Simulation summary

According to LDA, the AcBbA BcCaB to AcBbA CaAbC sliding transition in a bilayer of α-In2Se3-type In2S3 with the fourfold sides facing (biaxial strain of -4%, stacking sequence read from the bottom up, capital letters denote anions) (remark: not checked against measurements; a layer's own planes slip at some shifts, so it may keep its form only by symmetry; a change to the β form may be easier than sliding) has an interlayer sliding barrier of 14.93 meV per unit cell and an activation energy per unit area for layer sliding of 1.279 meV Å⁻².
According to HSE06 on r²SCAN geometries, an H atom (neighbours Ga at 1.55 Å (which has 3 O); nearest O at 2.70 and 2.78 Å) at an O vacancy holding one H (charge +1; as H on metal; the missing O was bonded to 2 In and 2 Ga; nearest metals Ga at 1.8 Å, Ga at 2.6 Å, In at 2.7 Å, Ga at 3.5 Å and Ga at 3.5 Å) in a-In-Ga-O (cation ratio In:Ga = 2:1) (remark: such values missed their lab check, which had only other elements; a learned potential made the glass; includes a lasting rearrangement of the glass) has a C_Q(²H) of 0.080 MHz and a η (EFG) of 0.05.
According to r²SCAN ΔSCF on r²SCAN+rVV10 geometries, a surface O atom (bonded to H and Zn, and to Sn of the adsorbate; donating an H bond to O; 0.6 Å above the adsorbate-free surface's top heavy atom) beside the adsorbed product of the step O-SnCl3* + H2O → O-SnCl2(OH)* + HCl (earlier: SnCl4 binds at O-H and loses Cl as HCl) on (0001) face of wurtzite-structure ZnO after hydroxylation, carrying 5.6 OH bridges per nm² (areal coverage of 0.92 per square nanometer) (remark: its lab check passed, but had no case like this; the slab has an unscreened polarization field; the slab's own field lowers the top's lines by roughly 0.2 eV against the substrate's; the product may have lower forms) has an EB(O 1s) (adsorbate-free surface E_vac = 0, calibrated to one experimental line) of 534.43 eV, an O 1s core-level shift with respect to the substrate line of 1.15 eV and an O 1s core-level shift excluding final-state screening, relative to the same line of the substrate of 0.41 eV.
According to PBEsol, the band of the rock of CH3 bonded to Si (mixed with the antisymmetric Si-C stretch of CH3 bonded to Si; the 2nd highest in wavenumber of 3 such; 2 modes per cell) at the reacting site before the step O-SiMe3* + WF6 → O-WF5* + SiMe3F (earlier: SiMe3(NMe2) binds at O-H and loses NMe2 as HNMe2) on α-cristobalite SiO2(101) surface with 4.9 single silanol groups per nm² (in-plane cell area of 1.6 nm²) (remark: such values missed their lab check in r2SCAN+rVV10) has an intensity-weighted average harmonic wavenumber of 740 cm-1.